Calculated properties

At the HSE06 level, Mg2NiN2 [C2/m] (-1.5% biaxial strain in the (001) plane) (remark: doubtful) shows a theoretical smallest direct gap of 0.948 eV.

According to HSE06, Ag2CdSSe3Si [Cm, monoclinic] (ε_biax = +2% in the (001) plane) has a theoretical smallest direct gap of 1.487 eV, an energy relative to the unstrained cell of 3.450 meV/atom and a mean in-plane stress, positive in tension of 1.087 GPa.

According to TASK, LiNbO3-type GeO3Zn has a theoretical smallest direct gap of 3.107 eV.

At the HSE06 level, O9Sr3Ti2Zr [P-3m1, trigonal] shows a theoretical smallest direct gap of 3.990 eV, a hole mass (harmonic mean over directions) of 1.150 m_e, a shear modulus (Hill average) of 111.4 GPa, a Young's modulus (Hill average) of 277.5 GPa, an elastic constant C11 of 329.7 GPa and an elastic constant C12 of 108.7 GPa.